Within r²SCAN, BaCuN in P42/mmc is found to have a shortest Cu–N bond length of 1.89 Å and a shortest Ba–N bond length of 2.79 Å.
YZr2Ir2In3 in Amm2 was studied in r²SCAN, where its shortest Zr–Ir bond length equals 2.77 Å, its shortest Ir–In bond length equals 2.88 Å, its shortest Y–Ir bond length equals 2.92 Å and its NN In–In separation equals 3.00 Å.
Within r²SCAN+rVV10, C8H14S4 in P-1 is found to have a shortest C–H bond length of 1.09 Å, a NN C–C separation of 1.51 Å and a shortest C–S bond length of 1.81 Å.
HfZrAl in P63/mmc was studied in r²SCAN, where its shortest Hf–Al bond length equals 2.80 Å and its NN Zr–Zr separation equals 2.96 Å.
Within r²SCAN, YAgMo2O8 in P-1 is found to have a shortest Mo–O bond length of 1.75 Å, a shortest Ag–O bond length of 2.27 Å and a shortest Y–O bond length of 2.28 Å.
CaLa3Ru in Pm-3m was studied in r²SCAN, where its shortest La–Ru bond length equals 2.83 Å and its shortest Ca–La bond length equals 4.00 Å.
Within r²SCAN+rVV10, CsKLiBr3 in Cmcm is found to have a shortest Li–Br bond length of 2.49 Å, a shortest K–Br bond length of 3.13 Å and a shortest Cs–Br bond length of 3.63 Å.
Ba9Ge4O in I4/m was studied in r²SCAN, where its shortest Ba–O bond length equals 2.72 Å and its shortest Ba–Ge bond length equals 3.32 Å.